First-principles data

Within LAK + Boltzmann transport with a constant mean free path, trigonal barium silicide (r2SCAN structure) (remark: the same calculation in r2SCAN missed its lab check) is found to have a 1/(e·abs(mean RH)) at 295 K of 2.49 ×10²² cm⁻³ and a Hall mobility per nm of mean free path at 295 K of 0.773 cm²/Vs. B19 MoRh (Pmma, No. 51) (r2SCAN structure, axes b < a < c) was studied in PBEsol + Boltzmann transport with a constant mean free path (remark: the same calculation in r2SCAN missed its lab check; the lattice has imaginary phonons at 295 K in one or more functionals), where its 1/(e·abs(mean RH)) at 295 K equals 4.28 ×10²² cm⁻³ and its Hall mobility per nm of mean free path at 295 K equals 2.28 cm²/Vs. Within LAK + Boltzmann transport with a constant mean free path, B33 titanium nickelide (r2SCAN structure, axes a < c < b) (remark: the same calculation in r2SCAN missed its lab check) is found to have a 1/(e·abs(mean RH)) at 295 K of 3.37 ×10²² cm⁻³ and a Hall mobility per nm of mean free path at 295 K of 0.898 cm²/Vs. Within LAK + Boltzmann transport with a constant mean free path, gamma-TiAl (P4/mmm) (r2SCAN structure) (remark: the same calculation in r2SCAN missed its lab check) is found to have a 1/(e·abs(mean RH)) at 295 K of 49.8 ×10²² cm⁻³ and a Hall mobility per nm of mean free path at 295 K of 0.137 cm²/Vs. Within r2SCAN + Boltzmann transport with a constant mean free path, MgPt5As (P4/mmm, No. 123) (r2SCAN structure) (remark: this method missed its lab check) is found to have a 1/(e·abs(mean RH)) at 295 K of 1.45 ×10²² cm⁻³ and a Hall mobility per nm of mean free path at 295 K of 2.61 cm²/Vs. PdIn (Pm-3m, No. 221) (r2SCAN structure) was studied in r2SCAN+SOC + Boltzmann transport with a constant mean free path (remark: the same calculation in r2SCAN missed its lab check), where its 1/(e·abs(mean RH)) at 295 K equals 9.57 ×10²² cm⁻³ and its Hall mobility per nm of mean free path at 295 K equals 0.720 cm²/Vs. Within LAK + Boltzmann transport with a constant mean free path, Ni8Bi8SI (P4, No. 75) (r2SCAN structure) (remark: the same calculation in r2SCAN missed its lab check; so anisotropic that a polycrystal's value can lie far from the mean) is found to have a 1/(e·abs(mean RH)) at 295 K of 1.29 ×10²² cm⁻³ and a Hall mobility per nm of mean free path at 295 K of 1.69 cm²/Vs. SrPtIn (Pnma) (r2SCAN structure, axes b < a < c) was studied in r2SCAN+SOC + Boltzmann transport with a constant mean free path (remark: the same calculation in r2SCAN missed its lab check; so anisotropic that a polycrystal's value can lie far from the mean), where its 1/(e·abs(mean RH)) at 295 K equals 6.03 ×10²² cm⁻³ and its Hall mobility per nm of mean free path at 295 K equals 0.502 cm²/Vs. NbRuB (Pmma, No. 51) (r2SCAN structure, axes b < c < a) was studied in r2SCAN+SOC + Boltzmann transport with a constant mean free path (remark: the same calculation in r2SCAN missed its lab check; so anisotropic that a polycrystal's value can lie far from the mean), where its 1/(e·abs(mean RH)) at 295 K equals 1.29 ×10²² cm⁻³ and its Hall mobility per nm of mean free path at 295 K equals 3.16 cm²/Vs. Within HSE06 + Boltzmann transport with a constant mean free path, KAu4Sn6 (Fddd, No. 70) (r2SCAN structure, axes a < b < c) (remark: the same calculation in r2SCAN missed its lab check; so anisotropic that a polycrystal's value can lie far from the mean) is found to have a 1/(e·abs(mean RH)) at 295 K of 0.749 ×10²² cm⁻³ and a Hall mobility per nm of mean free path at 295 K of 3.20 cm²/Vs. Ni5Ge3 (C2/c, No. 15) (r2SCAN structure, axes c < b < a) was studied in LAK + Boltzmann transport with a constant mean free path (remark: the same calculation in r2SCAN missed its lab check), where its 1/(e·abs(mean RH)) at 295 K equals 10.1 ×10²² cm⁻³ and its Hall mobility per nm of mean free path at 295 K equals 0.438 cm²/Vs. SnNb3S6 (P6322, No. 182) (r2SCAN structure) was studied in r2SCAN+SOC + Boltzmann transport with a constant mean free path (remark: the same calculation in r2SCAN missed its lab check; so anisotropic that a polycrystal's value can lie far from the mean), where its 1/(e·abs(mean RH)) at 295 K equals 0.589 ×10²² cm⁻³ and its Hall mobility per nm of mean free path at 295 K equals 2.84 cm²/Vs. Mg2Ru5B4 (Pbam, No. 55) (r2SCAN structure, axes c < a < b) was studied in r2SCAN+SOC + Boltzmann transport with a constant mean free path (remark: the same calculation in r2SCAN missed its lab check; so anisotropic that a polycrystal's value can lie far from the mean), where its 1/(e·abs(mean RH)) at 295 K equals 3.37 ×10²² cm⁻³ and its Hall mobility per nm of mean free path at 295 K equals 1.03 cm²/Vs. Within HSE06 + Boltzmann transport with a constant mean free path, YCo2B2 (I4/mmm, No. 139) (r2SCAN structure) (remark: the same calculation in r2SCAN missed its lab check) is found to have a 1/(e·abs(mean RH)) at 295 K of 3.32 ×10²² cm⁻³ and a Hall mobility per nm of mean free path at 295 K of 1.24 cm²/Vs. CaPd2Ge2 (I4/mmm) (r2SCAN structure) was studied in r2SCAN + Boltzmann transport with a constant mean free path (remark: this method missed its lab check; the bands' parts of the mean Hall coefficient nearly cancel, so unequal scattering could change even its sign), where its 1/(e·abs(mean RH)) at 295 K equals 10.5 ×10²² cm⁻³ and its Hall mobility per nm of mean free path at 295 K equals 0.531 cm²/Vs. HfCo2Si2 (I4/mmm) (r2SCAN structure) was studied in HSE06 + Boltzmann transport with a constant mean free path (remark: the same calculation in r2SCAN missed its lab check), where its 1/(e·abs(mean RH)) at 295 K equals 30.3 ×10²² cm⁻³ and its Hall mobility per nm of mean free path at 295 K equals 0.151 cm²/Vs.